Compound, Space group, System, Theory, Result
MnBr2 (manganese dibromide), -, "two-dimensional structure, under an in-plane biaxial strain of +1.5%", MACE-MPA-0 (machine-learned potential), wavenumber of the lowest-lying optical phonon at the Brillouin zone centre (negative if imaginary) 69.79 cm⁻¹
AuI (gold monoiodide), P42/ncm, "(001) biaxial strain, ε = +1.5%", PBE+D3(BJ), wavenumber of the lowest-lying optical phonon at the Brillouin zone centre (negative if imaginary) 19.62 cm⁻¹; direction-averaged optical dielectric constant 7.264; isotropically averaged refractive index n(λ → ∞) 2.695
Ti2N2FBr, -, "two-dimensional structure, under an in-plane biaxial strain of +1%", PET-OMat-S (machine-learned potential), wavenumber of the lowest-lying optical phonon at the Brillouin zone centre (negative if imaginary) -122.9 cm⁻¹
Sr2HfNbO6, I4/m, -, SevenNet-0 (machine-learned potential), wavenumber of the lowest-lying optical phonon at the Brillouin zone centre (negative if imaginary) -39.18 cm⁻¹